Calculated properties

Q: What does PBE0-D3(BJ)/SMD//B3LYP-D4 give for Si–N bond cleavage in the silicon nitride cluster model Si(OH)3-NHSi(OH)3 by HF with H3PO4 in aqueous solution (explicit solvation by 3 extra waters, 1 molar etchant in preassociated form, associative channel) (remark: this method missed its lab check)?
A: The Gibbs free energy of the reactant complex relative to the separated reactants at 25 °C is 14.4 kJ/mol, the free energy of the adduct intermediate relative to the isolated reactants at 25 °C is -3.7 kJ/mol, the Gibbs free energy change ΔG on going from the separated reactants to the second TS (Si–N scission) at 25 °C is -3.6 kJ/mol and the G(product complex) − G(separated reactants) at 25 °C is -70.9 kJ/mol.

Task: estimate the ωB97M-V/C-PCM//B3LYP-D4 result for the aqueous cleavage of the Ta-O bond of TaO(OH)2-OTaO(OH)2 (a cluster model of Ta2O5) by F⁻ (1 further explicit water, etchant at 1 mol/L, a path on which the metal first binds the new group) (remark: this method missed its lab check; includes the metal's uptake of water; the metal may hold too few waters; with so few waters the separated reactants lie too high, so the etchant seems too reactive; forms with a further bridge, which can be much lower, were left out).
Answer: Gibbs free energy of the reactant complex relative to the separated reactants at 25 °C -61.9 kJ/mol, relative Gibbs energy ΔG of the intermediate (bond uncleaved, incoming non-water group bound to the metal, 25 °C, separated reactants as zero) -136.6 kJ/mol, Gibbs free energy change ΔG on going from the separated reactants to the second TS (Ta–O scission) at 25 °C -72.1 kJ/mol and G(product complex) − G(separated reactants) at 25 °C -78.2 kJ/mol

Task: estimate the r2SCAN-D4/SMD//B3LYP-D4 result for HO2⁻ attack on the Ti-N bond of TiF3-NHTi(OH)3 in water, with the O-O bond of HO2⁻ kept intact (cluster model of an oxidised Ti nitride surface) (plus 3 explicit H2O, etchant conc. 1 M, route beginning with attachment of the incoming group to the metal) (remark: this method missed its lab check; includes the metal's uptake of water; the metal may hold too few waters; forms with a further bridge, which can be much lower, were left out).
Answer: Gibbs free energy of the reactant complex relative to the separated reactants at 25 °C -135.5 kJ/mol, relative Gibbs energy of TS1 (Ti-O formation, 25 °C, separated reactants taken as zero) -106.6 kJ/mol, ΔG for forming the first intermediate, with the bond unbroken and a new non-water ligand on the metal, from the separate reactants at 25 °C -124.2 kJ/mol, Gibbs energy ΔG of transition state 2 (transfer of hydrogen) relative to the infinitely separated reactants at 25 °C -124.4 kJ/mol, Gibbs energy of the 2nd intermediate with respect to the infinitely separated reactants at 25 °C (bond retained, new group other than water coordinated to the metal) -141.5 kJ/mol and G(TS3, 2 H transfers) − ΣG(isolated reactants) at 25 °C -154.8 kJ/mol

Task: estimate the LC-ωPBE-D3(BJ)/SMD//B3LYP-D4 result for the rupture of the Y–O linkage of Y(OH)2(H2O)–OSi(OH)3 (a molecular model of yttrium silicate) on reaction with H3PO4 in water (plus 3 explicit H2O, etchant conc. 1 M, route beginning with attachment of the incoming group to the metal) (remark: this method missed its lab check; includes the metal's uptake of water; the metal may hold too few waters; forms with a further bridge, which can be much lower, were left out).
Answer: Gibbs free energy of the reactant complex relative to the separated reactants at 25 °C -118.5 kJ/mol, relative Gibbs energy of TS1 (Y-O formation, 25 °C, separated reactants taken as zero) -100.0 kJ/mol, Gibbs free energy change ΔG on going from the separated reactants to the second TS (Y–O bond formation) at 25 °C -119.1 kJ/mol and Gibbs energy of the 2nd intermediate with respect to the infinitely separated reactants at 25 °C (bond retained, new group other than water coordinated to the metal) -145.5 kJ/mol

Task: estimate the ωB97M-V/SMD//B3LYP-D4 result for hydrolytic cleavage of the silicon–oxygen bond of the SiO2 model compound Si(OSiH3)3-OSiH3 facilitated by aqueous NH3 (3 added explicit waters, c(etchant) = 1 mol/L, along the associative path) (remark: this method missed its lab check).
Answer: Gibbs free energy of the reactant complex relative to the separated reactants at 25 °C 37.3 kJ/mol, activation free energy ΔG‡ from the isolated reactants to TS1 at 25 °C (H transfer with formation of the Si-O bond) 67.1 kJ/mol, free energy of the adduct intermediate relative to the isolated reactants at 25 °C 31.7 kJ/mol, Gibbs free energy change ΔG on going from the separated reactants to the second TS (Si–O scission) at 25 °C 69.4 kJ/mol and G(product complex) − G(separated reactants) at 25 °C 20.2 kJ/mol

Q: What does r2SCAN-D4/SMD//B3LYP-D4 give for the Si–O bond-breaking reaction of H3PO4 with the zirconium silicate cluster SiF3-OZr(OH)3 in water (3 added explicit waters, c(etchant) = 1 mol/L, along the associative path) (remark: this method missed its lab check; includes the metal's uptake of water; the metal may hold too few waters; forms with a further bridge, which can be much lower, were left out)?
A: The Gibbs free energy of the reactant complex relative to the separated reactants at 25 °C is -56.2 kJ/mol, the relative Gibbs energy of TS1 (Si-O formation, 25 °C, separated reactants taken as zero) is -20.1 kJ/mol, the ΔG for forming the first intermediate, an adduct, from the separate reactants at 25 °C is -57.9 kJ/mol, the ΔG(TS2, 2 H transfers) vs. separated reactants at 25 °C is -26.5 kJ/mol, the Gibbs free energy change from the separated reactants to the second intermediate, an adduct, at 25 °C is -33.7 kJ/mol and the G(product complex) − G(separated reactants) at 25 °C is -5.2 kJ/mol.

Q: What does PBE0-D3(BJ)/SMD//B3LYP-D4 give for the aqueous oxidation of the Si-Sb bond of SiF3-SbH2 (a cluster model of antimony-doped silicon) by HO2⁻ (extra explicit H2O: 3, etchant: 1 mol/L, reaction type: multistep oxidation) (remark: this method missed its lab check)?
A: The Gibbs free energy of the reactant complex relative to the separated reactants at 25 °C is 23.5 kJ/mol, the free energy of the adduct intermediate relative to the isolated reactants at 25 °C is -46.9 kJ/mol, the Gibbs free energy of TS2 (Sb–O bond formation, Si–Sb and O–O bond cleavage, H transfer) relative to the separated reactants at 25 °C is -31.7 kJ/mol and the G(product complex) − G(separated reactants) at 25 °C is -460.6 kJ/mol.

Q: What does PBE0-D3(BJ)/SMD//B3LYP-D4 give for the aqueous SiF3-OSiH3 + H3PO4 reaction (Si–O cleavage, SiO2 cluster model) (no added explicit waters, c(etchant) = 1 mol dm⁻³, via an associative pathway) (remark: this method missed its lab check)?
A: The Gibbs free energy of the reactant complex relative to the separated reactants at 25 °C is 24.6 kJ/mol, the relative Gibbs energy of TS1 (Si-O formation, 25 °C, separated reactants taken as zero) is 30.8 kJ/mol, the ΔG for forming the first intermediate, an adduct, from the separate reactants at 25 °C is 23.0 kJ/mol, the Gibbs free energy change from the separated reactants to the second intermediate, an adduct, at 25 °C is 44.7 kJ/mol, the G_rel of the 3rd TS (Si-O bond-breaking step, T = 25 °C, zero at isolated reactants) is 57.3 kJ/mol and the G(product complex) − G(separated reactants) at 25 °C is 38.3 kJ/mol.

Q: What does DLPNO-CCSD(T)/CBS//B3LYP-D4 plus ωB97M-V/SMD solvation give for acid hydrolysis of the Si–O bond in the SiO2 cluster model SiF3-OSiH3 by aqueous H3O⁺ (1 further explicit water, etchant at 1 mol/L, associative path) (remark: this method missed its lab check; with so few waters the separated reactants lie too high, so the etchant seems too reactive)?
A: The Gibbs free energy of the reactant complex relative to the separated reactants at 25 °C is 34.9 kJ/mol, the relative Gibbs energy of TS1 (Si-O formation, 25 °C, separated reactants taken as zero) is 84.1 kJ/mol, the ΔG for forming the first intermediate, an adduct, from the separate reactants at 25 °C is 77.3 kJ/mol, the ΔG(TS2, 2 H transfers) vs. separated reactants at 25 °C is 109.3 kJ/mol and the G(product complex) − G(separated reactants) at 25 °C is 59.7 kJ/mol.

Q: What does ωB97M-V/C-PCM//B3LYP-D4 give for the aqueous cleavage of the In-As bond of In(OH)2(H2O)-AsH2 (a cluster model of InAs) by water (4 further explicit waters, in pure water, hydrolysis) (remark: this method missed its lab check; includes the metal's uptake of water; the metal may hold too few waters)?
A: The Gibbs free energy of the reactant complex relative to the separated reactants at 25 °C is -19.3 kJ/mol, the ΔG‡ of the first step (H transfer) measured from the separated reactants at 25 °C is 100.2 kJ/mol, the G_rel of the intermediate (bond retained, no new ligand but H₂O on the metal, T = 25 °C, isolated reactants as zero) is 42.0 kJ/mol and the G(product complex) − G(separated reactants) at 25 °C is 45.0 kJ/mol.

Task: estimate the PBE0-D3(BJ)/SMD//B3LYP-D4 result for the aqueous oxidation of the Ge-Si bond of GeH2(SiH3)-SiH3 (a cluster model of SiGe) by H2O2 (2 further explicit waters, etchant at 1 mol/L, multistep oxidation) (remark: this method missed its lab check).
Answer: Gibbs free energy of the reactant complex relative to the separated reactants at 25 °C 25.2 kJ/mol, Gibbs energy of the uncleaved intermediate referenced to infinitely separated reactants at 25 °C 117.2 kJ/mol, Gibbs energy of the second transition state relative to the separated reactants (Ge-O forms, Ge-Si breaks, O-O breaks and H transfer, 25 °C) 125.9 kJ/mol and G(product complex) − G(separated reactants) at 25 °C -379.9 kJ/mol

Task: estimate the r2SCAN-D4/SMD//B3LYP-D4 result for the Si(OH)3-NHSi(NH2)3 + HF reaction in water (Si–N bond breaking, silicon nitride cluster model) (3 added explicit waters, c(etchant) = 1 mol/L, along the associative path) (remark: this method missed its lab check).
Answer: Gibbs free energy of the reactant complex relative to the separated reactants at 25 °C -20.8 kJ/mol, relative Gibbs energy of TS1 (Si-F formation, 25 °C, separated reactants taken as zero) 27.6 kJ/mol, free energy of the adduct intermediate relative to the isolated reactants at 25 °C -14.8 kJ/mol, Gibbs free energy change ΔG on going from the separated reactants to the second TS (Si–N scission) at 25 °C -12.5 kJ/mol and G(product complex) − G(separated reactants) at 25 °C -42.4 kJ/mol

Q: What does LC-ωPBE-D3(BJ)/SMD//B3LYP-D4 give for the aqueous cleavage of the Zn-O bond of Zn(OH)(H2O)2-OZn(OH)(H2O)2 (a cluster model of an oxide of In, Ga, Zn or Sn, such as IGZO or ITO) by Cl⁻ (3 further explicit waters, etchant at 1 mol/L, a path on which the metal first binds the new group) (remark: this method missed its lab check; includes the metal's uptake of water; the metal may hold too few waters; forms with a further bridge, which can be much lower, were left out)?
A: The Gibbs free energy of the reactant complex relative to the separated reactants at 25 °C is -11.5 kJ/mol and the relative Gibbs energy ΔG of the intermediate (bond uncleaved, incoming non-water group bound to the metal, 25 °C, separated reactants as zero) is -33.2 kJ/mol.

Q: What does PBE0-D3(BJ)/SMD//B3LYP-D4 give for aqueous-phase Si–H scission by NH2O⁻ in the Si(SiH3)(OH)2-H cluster model of Si (3 added explicit waters, c(etchant) = 1 mol/L, along the associative path) (remark: this method missed its lab check)?
A: The Gibbs free energy of the reactant complex relative to the separated reactants at 25 °C is -30.3 kJ/mol, the activation free energy ΔG‡ from the isolated reactants to TS1 at 25 °C (H transfer with formation of the Si-O bond) is 3.4 kJ/mol, the ΔG for forming the first intermediate, an adduct, from the separate reactants at 25 °C is -7.2 kJ/mol, the Gibbs free energy change ΔG on going from the separated reactants to the second TS (Si–H scission) at 25 °C is 37.2 kJ/mol, the Gibbs free energy change at 25 °C from the separated reactants to the second intermediate, with the bond broken and a new group bonded to the central atom is 3.5 kJ/mol and the ΔG‡ for H transfer via TS3 measured from the separated reactants at 25 °C is 6.7 kJ/mol.

Q: What does r2SCAN-D4/SMD//B3LYP-D4 give for the aqueous oxidation of the Si-C bond of Si(OH)F2-CH2SiH3 (a cluster model of SiC or SiCO) by H2O2 with F⁻ (3 further explicit waters, etchant at 1 mol/L, its parts already together, multistep oxidation) (remark: this method missed its lab check)?
A: The Gibbs free energy of the reactant complex relative to the separated reactants at 25 °C is 4.5 kJ/mol, the relative Gibbs energy of TS1 (Si-F formation, 25 °C, separated reactants taken as zero) is 20.8 kJ/mol, the ΔG for forming the first intermediate, an adduct, from the separate reactants at 25 °C is -5.2 kJ/mol, the ΔG‡ of TS2 measured from the separated reactants at 25 °C (Si–O formation with 3 H transfers) is 53.2 kJ/mol, the Gibbs free energy change from the separated reactants to the second intermediate, an adduct, at 25 °C is 29.5 kJ/mol and the Gibbs energy of the third transition state relative to the separated reactants (C-O forms, Si-C breaks, O-O breaks and H transfer, 25 °C) is 76.8 kJ/mol.

Task: estimate the ωB97M-V/C-PCM//B3LYP-D4 result for aqueous-phase scission of the hafnium–oxygen bond in Hf(OH)3-OHf(OH)3 (a molecular model for HfO2) by H2O2 (whose oxygen–oxygen bond stays intact) (plus 3 explicit H2O, etchant conc. 1 M, route beginning with attachment of the incoming group to the metal) (remark: this method missed its lab check; includes the metal's uptake of water; the metal may hold too few waters; forms with a further bridge, which can be much lower, were left out).
Answer: Gibbs free energy of the reactant complex relative to the separated reactants at 25 °C -122.3 kJ/mol, relative Gibbs energy of TS1 (Hf-O formation, 25 °C, separated reactants taken as zero) -113.7 kJ/mol, ΔG for forming the first intermediate, with the bond unbroken and a new non-water ligand on the metal, from the separate reactants at 25 °C -150.4 kJ/mol, Gibbs energy of the 2nd intermediate with respect to the infinitely separated reactants at 25 °C (bond retained, new group other than water coordinated to the metal) -166.9 kJ/mol, ΔG(separated reactants → Int3, 25 °C) with the bond unbroken and a new metal-bound group other than H₂O -157.7 kJ/mol and free energy of the Hf–O bond-breaking transition state TS4 relative to the isolated reactants at 25 °C -95.3 kJ/mol

Task: estimate the PBE0-D3(BJ)/SMD//B3LYP-D4 result for the solution-phase hydrolysis, assisted by acetic acid, of the Si-N bond of Si(NHSiH3)2F-NHSiH3 as a cluster model of silicon nitride (3 added explicit waters, c(etchant) = 1 mol/L, along the associative path) (remark: this method missed its lab check).
Answer: Gibbs free energy of the reactant complex relative to the separated reactants at 25 °C 18.9 kJ/mol, relative Gibbs energy of TS1 (Si-O formation, 25 °C, separated reactants taken as zero) 46.3 kJ/mol, ΔG for forming the first intermediate, an adduct, from the separate reactants at 25 °C 36.7 kJ/mol, Gibbs energy ΔG of transition state 2 (transfer of hydrogen) relative to the infinitely separated reactants at 25 °C 39.1 kJ/mol, Gibbs free energy change from the separated reactants to the second intermediate, an adduct, at 25 °C 27.7 kJ/mol and Gibbs free energy of the third intermediate (adduct) relative to the separated reactants at 25 °C 14.2 kJ/mol

Q: What does ωB97M-V/SMD//B3LYP-D4 give for Si(C2H5)(CH3)2-OSiH3 (a model compound for silanized oxides or low-k films) undergoing Si–O cleavage by OH⁻ in aqueous medium (3 added explicit waters, c(etchant) = 1 mol/L, along the associative path) (remark: this method missed its lab check)?
A: The Gibbs free energy of the reactant complex relative to the separated reactants at 25 °C is 30.5 kJ/mol, the relative Gibbs energy of TS1 (Si-O formation, 25 °C, separated reactants taken as zero) is 70.1 kJ/mol, the free energy of the adduct intermediate relative to the isolated reactants at 25 °C is 65.4 kJ/mol, the Gibbs free energy change ΔG on going from the separated reactants to the second TS (Si–O scission) at 25 °C is 67.4 kJ/mol and the G(product complex) − G(separated reactants) at 25 °C is 2.2 kJ/mol.

Q: What does LC-ωPBE-D3(BJ)/SMD//B3LYP-D4 give for the Y-O bond-breaking step in the wet etch of Y(OH)2(H2O)-OSi(OH)3 (cluster model of Y silicate) by aqueous HF with H3O⁺ (3 additional explicit water molecules, 1 M preassociated etchant, incoming ligand binds to the metal first) (remark: this method missed its lab check; includes the metal's uptake of water; the metal may hold too few waters; forms with a further bridge, which can be much lower, were left out)?
A: The Gibbs free energy of the reactant complex relative to the separated reactants at 25 °C is -158.2 kJ/mol, the relative Gibbs energy ΔG of the intermediate (bond uncleaved, incoming non-water group bound to the metal, 25 °C, separated reactants as zero) is -169.7 kJ/mol, the Gibbs free energy change ΔG on going from the separated reactants to the second TS (Y–O scission) at 25 °C is -127.5 kJ/mol and the G(product complex) − G(separated reactants) at 25 °C is -145.1 kJ/mol.

Q: What does r2SCAN-D4/SMD//B3LYP-D4 give for the aqueous oxidation of the Si-Si bond of Si(OH)-Si at a corner of a ten-atom cage cut from silicon and capped with H, as on a (111) face (a cluster model of silicon) by peracetic acid with HF (3 additional explicit water molecules, 1 M preassociated etchant, stepwise oxidation) (remark: this method missed its lab check)?
A: The Gibbs free energy of the reactant complex relative to the separated reactants at 25 °C is 13.6 kJ/mol, the Gibbs free energy of the first transition state (Si-O bond formation and 2 H transfers) relative to the separated reactants at 25 °C is 67.3 kJ/mol, the free energy of the adduct intermediate relative to the isolated reactants at 25 °C is 57.6 kJ/mol, the Gibbs free energy of TS2 (Si–O bond formation, Si–Si and O–O bond cleavage) relative to the separated reactants at 25 °C is 49.5 kJ/mol and the G(product complex) − G(separated reactants) at 25 °C is -471.8 kJ/mol.

Q: What does ωB97M-V/C-PCM//B3LYP-D4 give for Ge–Ge bond rupture on H₂O attack in aqueous medium (germanium represented by the cluster Ge(GeH3)(OH)2–GeH3) (without additional explicit water molecules, etchant 1 mol L⁻¹, direct path (no adduct)) (remark: this method missed its lab check)?
A: The Gibbs free energy of the reactant complex relative to the separated reactants at 25 °C is 12.6 kJ/mol, the transition-state Gibbs energy measured from the separated reactants, for formation of the Ge-O bond, breaking of the Ge-Ge bond and transfer of H, 25 °C is 166.4 kJ/mol and the G(product complex) − G(separated reactants) at 25 °C is 9.5 kJ/mol.

Task: estimate the LC-ωPBE-D3(BJ)/SMD//B3LYP-D4 result for the aqueous scission of the gallium–nitrogen bond in Ga(OH)2(H2O)-NHGa(OH)2(H2O) (a molecular model for GaN) by HF in the presence of H3O⁺ (3 additional explicit water molecules, 1 M preassociated etchant, incoming ligand binds to the metal first) (remark: this method missed its lab check; includes the metal's uptake of water; the metal may hold too few waters; forms with a further bridge, which can be much lower, were left out).
Answer: Gibbs free energy of the reactant complex relative to the separated reactants at 25 °C -47.6 kJ/mol, relative Gibbs energy of TS1 (Ga-F formation, 25 °C, separated reactants taken as zero) -12.6 kJ/mol and relative Gibbs energy ΔG of the intermediate (bond uncleaved, incoming non-water group bound to the metal, 25 °C, separated reactants as zero) -60.8 kJ/mol

Task: estimate the LC-ωPBE-D3(BJ)/SMD//B3LYP-D4 result for aqueous H2O2 oxidation, with HCl participating, of the Si–Ge bond in a cluster mimicking SiGe (Si(GeH3)3-GeH3) (concerted oxidation pathway, 3 extra explicit waters, 1 mol L⁻¹ pre-associated etchant) (remark: this method missed its lab check).
Answer: Gibbs free energy of the reactant complex relative to the separated reactants at 25 °C 26.7 kJ/mol, free-energy barrier relative to infinitely separated reactants, Si-O forms, Ge-O forms, Si-Ge breaks, O-O breaks, 2 H transfers, 25 °C 178.8 kJ/mol and G(product complex) − G(separated reactants) at 25 °C -384.5 kJ/mol

Q: What does LC-ωPBE-D3(BJ)/SMD//B3LYP-D4 give for the aqueous cleavage of the Ge-Si bond of GeH2(SiH3)-SiH3 (a cluster model of SiGe) by HF2⁻ (2 further explicit waters, etchant at 1 mol/L, direct path with no adduct) (remark: this method missed its lab check)?
A: The Gibbs free energy of the reactant complex relative to the separated reactants at 25 °C is 27.0 kJ/mol, the Gibbs energy of activation Δ‡G at 25 °C referenced to the separated reactants (Ge–F bond making, Ge–Si bond breaking, hydrogen transfer) is 168.5 kJ/mol and the G(product complex) − G(separated reactants) at 25 °C is 24.7 kJ/mol.

Task: estimate the LC-ωPBE-D3(BJ)/SMD//B3LYP-D4 result for the wet-etch step in which aqueous OH⁻ breaks the Al-N bond of the AlN cluster model AlCl2(H2O)-NH2 (hydrolysis in 1 M etchant with 3 extra explicit solvent waters) (remark: this method missed its lab check; includes the metal's uptake of water; the metal may hold too few waters).
Answer: Gibbs free energy of the reactant complex relative to the separated reactants at 25 °C -49.3 kJ/mol, transition-state Gibbs energy with respect to the separated reactants (Al–N scission, 25 °C) -16.8 kJ/mol and G(product complex) − G(separated reactants) at 25 °C -49.0 kJ/mol

Task: estimate the r2SCAN-D4/SMD//B3LYP-D4 result for the Si(OH)3-N(SiH3)2 + H3PO4 reaction in water (Si–N bond breaking, silicon nitride cluster model) (3 added explicit waters, c(etchant) = 1 mol/L, along the associative path) (remark: this method missed its lab check).
Answer: Gibbs free energy of the reactant complex relative to the separated reactants at 25 °C 7.9 kJ/mol

Task: estimate the LC-ωPBE-D3(BJ)/SMD//B3LYP-D4 result for Si-Ge bond oxidation in an aqueous medium with H2SO5 as the oxidizing agent (SiGe represented by a Si(GeH3)2(OH)-GeH3 cluster) (3 additional explicit water molecules, 1 M preassociated etchant, stepwise oxidation) (remark: this method missed its lab check).
Answer: Gibbs free energy of the reactant complex relative to the separated reactants at 25 °C 14.6 kJ/mol, free energy of the adduct intermediate relative to the isolated reactants at 25 °C 76.7 kJ/mol, relative Gibbs energy of transition state 2 (separated reactants = 0), Ge–O formation with Si–Ge and O–O cleavage and 2 H transfers, 25 °C 93.6 kJ/mol and G(product complex) − G(separated reactants) at 25 °C -441.9 kJ/mol

Task: estimate the ωB97M-V/SMD//B3LYP-D4 result for the aqueous-phase reaction in which H2O2 oxidizes the Si-H bond of a Si(GeH3)(SiH3)2-H cluster used to model SiGe (extra explicit H2O: 3, etchant: 1 mol/L, reaction type: multistep oxidation) (remark: this method missed its lab check).
Answer: Gibbs free energy of the reactant complex relative to the separated reactants at 25 °C 30.6 kJ/mol, free energy of the adduct intermediate relative to the isolated reactants at 25 °C 104.9 kJ/mol, Gibbs free energy of TS2 (H–O bond formation, Si–H and O–O bond cleavage) relative to the separated reactants at 25 °C 145.8 kJ/mol and G(product complex) − G(separated reactants) at 25 °C -377.8 kJ/mol

Task: estimate the r2SCAN-D4/SMD//B3LYP-D4 result for the aqueous reaction SiF3-NHSiH3 + HF2⁻ (Si–N scission, SiN_x cluster model) (1 further explicit water, etchant at 1 mol/L, associative path) (remark: this method missed its lab check; with so few waters the separated reactants lie too high, so the etchant seems too reactive).
Answer: Gibbs free energy of the reactant complex relative to the separated reactants at 25 °C 16.2 kJ/mol, ΔG for forming the first intermediate, an adduct, from the separate reactants at 25 °C -27.7 kJ/mol, ΔG‡ of TS2 measured from the separated reactants at 25 °C (Si–O formation with 2 H transfers) 0.6 kJ/mol, Gibbs free energy change from the separated reactants to the second intermediate, an adduct, at 25 °C -55.6 kJ/mol, G_rel of the 3rd TS (Si-N bond-breaking step, T = 25 °C, zero at isolated reactants) -30.8 kJ/mol and G(product complex) − G(separated reactants) at 25 °C -70.2 kJ/mol

Q: What does ωB97M-V/C-PCM//B3LYP-D4 give for the aqueous cleavage of the Ge-Si bond of GeH3-SiH3 (a cluster model of SiGe) by acid hydrolysis with H3O⁺ (3 further explicit waters, etchant at 1 mol/L, direct path with no adduct) (remark: this method missed its lab check)?
A: The Gibbs free energy of the reactant complex relative to the separated reactants at 25 °C is 48.0 kJ/mol, the Gibbs free energy of the transition state (Ge–O formation, Ge–Si cleavage, 2 H transfers) relative to the separated reactants at 25 °C is 208.0 kJ/mol and the G(product complex) − G(separated reactants) at 25 °C is 33.0 kJ/mol.

Task: estimate the PBE0-D3(BJ)/SMD//B3LYP-D4 result for the aqueous cleavage of the Si-C bond of Si(OH)F2-CH2SiH3 (a cluster model of SiC or SiCO) by OH⁻ with N(CH3)4⁺ (3 further explicit waters, etchant at 1 mol/L, its parts already together, associative path) (remark: this method missed its lab check).
Answer: Gibbs free energy of the reactant complex relative to the separated reactants at 25 °C -32.8 kJ/mol, Gibbs free energy of the first transition state (Si-O bond formation and 2 H transfers) relative to the separated reactants at 25 °C 25.8 kJ/mol, free energy of the adduct intermediate relative to the isolated reactants at 25 °C -33.5 kJ/mol, relative free energy of TS2 at 25 °C (Si-C cleavage and H transfer, separated reactants taken as zero) 86.3 kJ/mol and G(product complex) − G(separated reactants) at 25 °C -122.3 kJ/mol

Q: What does r2SCAN-D4/SMD//B3LYP-D4 give for Sc(OH)F(H2O)–OSc(OH)2(H2O) + H2O (aqueous Sc–O cleavage, Sc2O3 cluster model) (hydrolytic cleavage in neat water with 3 additional explicit waters) (remark: this method missed its lab check; includes the metal's uptake of water; the metal may hold too few waters; forms with a further bridge, which can be much lower, were left out)?
A: The Gibbs free energy of the reactant complex relative to the separated reactants at 25 °C is -79.1 kJ/mol, the transition-state Gibbs energy with respect to the separated reactants (Sc–O scission, 25 °C) is -45.1 kJ/mol and the G(product complex) − G(separated reactants) at 25 °C is -55.9 kJ/mol.